Calculated properties

BEEF-vdW run on intermetallic RhCo₃ (No. 194), neutral carbon interstitial, 24-atom cell, Co-rich (remark: doubtful: it includes the strain energy of another functional's geometry) finished: formation enthalpy = 1.2 eV
BEEF-vdW run on Sc₇As₂Te₂ (No. 44), neutral tellurium-site vacancy (8-fold site), 33-atom cell, from the pure elements (remark: doubtful: it includes the strain energy of another functional's geometry) finished: formation enthalpy = 3.4 eV
SevenNet-l3i5 (machine-learned potential) run on RhCaAsF (No. 129), neutral calcium-site vacancy, 32-atom cell, from the pure elements finished: formation enthalpy = 1.9 eV
HSE06 run on intermetallic ScRhNi₄ (No. 216), neutral rhodium-site vacancy, 24-atom cell, from the pure elements (remark: doubtful: it includes the strain energy of another functional's geometry) finished: formation enthalpy = 1.9 eV
SevenNet-0 (machine-learned potential) run on intermetallic Ru₂Rh (No. 164), neutral ruthenium-site vacancy (next to 12 Ru), 54-atom cell, Rh-rich finished: formation enthalpy = 1.6 eV
PBEsol run on zinc cyanamide (No. 166), neutral zinc-site vacancy, 32-atom cell, from the pure elements (remark: doubtful) finished: formation enthalpy = 3.5 eV
PBEsol run on YTi3Pd12 (P4/mmm), neutral Pd vacancy (site 2 of 5), 32-atom cell, from the pure elements finished: formation enthalpy = 2.3 eV
BEEF-vdW run on TaZr₃Se₇Te (No. 8), neutral tellurium self-interstitial, 36-atom cell, from the pure elements (remark: doubtful: it includes the strain energy of another functional's geometry) finished: formation enthalpy = 3.0 eV
r²SCAN+D3(BJ)-ATM run on intermetallic MoRh₇ (No. 225), neutral molybdenum-on-rhodium antisite defect (next to 2 Mo and 10 Rh), 32-atom cell, Rh-rich finished: formation enthalpy = 0.4 eV
HSE06 run on CdPd3O4 (Pm-3n), neutral Pd vacancy, 32-atom cell, from the pure elements (remark: doubtful: it includes the strain energy of another functional's geometry) finished: formation enthalpy = 2.1 eV
r2SCAN run on La5Ru3Al2 (I213), neutral Al interstitial, 40-atom cell, from the pure elements (remark: doubtful) finished: formation enthalpy = 1.8 eV
HSE06 run on TaNb5P6 (C2), neutral H interstitial, 36-atom cell, from the pure elements (remark: doubtful: it includes the strain energy of another functional's geometry) finished: formation enthalpy = -0.1 eV
rev-vdW-DF2 run on HgCd₄S₃Te₂ (No. 8), neutral sulfur-site vacancy (site 1 of 3), 30-atom cell, from the pure elements (remark: doubtful: it includes the strain energy of another functional's geometry) finished: formation enthalpy = 2.6 eV
PBEsol run on intermetallic Y₄Rh₃Pd (No. 123), neutral palladium-on-rhodium antisite defect (site 2 of 3), 32-atom cell, from the pure elements finished: formation enthalpy = -0.1 eV
r²SCAN-L run on Ce5Fe2B6 (R-3m), neutral N interstitial, 52-atom cell, from the pure elements (remark: doubtful: it includes the strain energy of another functional's geometry) finished: formation enthalpy = -1.9 eV
PBEsol run on intermetallic MgTa₃Fe₈ (No. 156), neutral iron-site vacancy (site 2 of 4), 36-atom cell, from the pure elements (remark: doubtful: the cells may be in different spin or electronic states, so their differences needn't come from the stated change) finished: formation enthalpy = 2.5 eV
PBEsol run on intermetallic FeCo₂Ga₄ (No. 139), neutral iron-on-gallium antisite defect, 28-atom cell, from the pure elements finished: formation enthalpy = 0.8 eV
r2SCAN run on PtSiSb (No. 61), neutral platinum-on-antimony antisite defect, 24-atom cell, from the pure elements finished: formation enthalpy = 1.5 eV
PBEsol run on intermetallic TiV₂Ru (No. 216), neutral titanium-site vacancy, 32-atom cell, from the pure elements finished: formation enthalpy = 3.3 eV
HSE06 run on Hg2Zn3Se5 (Cm), neutral Se-on-Hg antisite (site 2 of 2), 30-atom cell, from the pure elements finished: formation enthalpy = 1.9 eV
optB86b-vdW run on intermetallic Ti₄Pt₃ (No. 148), neutral hydrogen interstitial, 28-atom cell, Ti-rich (remark: doubtful: it includes the strain energy of another functional's geometry) finished: formation enthalpy = 0.2 eV
r²SCAN+SOC run on TiTa2AlC2 (P63/mmc), neutral Ta vacancy, 48-atom cell, from the pure elements finished: formation enthalpy = 4.4 eV
PBEsol run on intermetallic Ba₅Pd₂Bi (No. 69), neutral palladium self-interstitial, 32-atom cell, from the pure elements finished: formation enthalpy = 0.0 eV
LDA run on Ga₈P₅As₃ (No. 160), neutral phosphorus-site vacancy (site 2 of 5), 48-atom cell, from the pure elements (remark: doubtful: it includes the strain energy of another functional's geometry) finished: formation enthalpy = 3.7 eV
WC run on K2H6SnO6 (R-3), neutral H vacancy, 60-atom cell, from the pure elements (remark: doubtful: it includes the strain energy of another functional's geometry) finished: formation enthalpy = 3.2 eV
PBEsol run on Zr₃C₂S (No. 194), neutral carbon-site vacancy, 48-atom cell, from the pure elements finished: formation enthalpy = 2.4 eV
optB88-vdW run on Y₄As₃Sb (No. 65), neutral arsenic-site vacancy (site 1 of 2), 32-atom cell, from the pure elements (remark: doubtful: it includes the strain energy of another functional's geometry) finished: formation enthalpy = 3.8 eV
PBEsol run on rubidium gold fluoride RbAuF₆ (No. 148), neutral fluorine-site vacancy, 24-atom cell, from the pure elements (remark: doubtful: two programs disagree under PBEsol) finished: formation enthalpy = 1.7 eV
vdW-DF3-opt1 run on CdZn3S3Se (Pma2), neutral Se vacancy, 32-atom cell, from the pure elements (remark: doubtful: it includes the strain energy of another functional's geometry) finished: formation enthalpy = 2.9 eV
HSE06 run on SnPb₄SeTe₄ (No. 107), neutral tellurium-site vacancy (site 1 of 4), 30-atom cell, from the pure elements (remark: doubtful: it includes the strain energy of another functional's geometry) finished: formation enthalpy = 2.3 eV
PET-OMat-S (machine-learned potential) run on cesium iridium sulfide CsIrS₂ (No. 194), neutral sulfur-site vacancy, 32-atom cell, from the pure elements finished: formation enthalpy = 2.8 eV
HSE06+D3(BJ) run on TiTe (P4/nmm), neutral N interstitial, 32-atom cell, Te-rich (remark: doubtful: it includes the strain energy of another functional's geometry) finished: formation enthalpy = -1.5 eV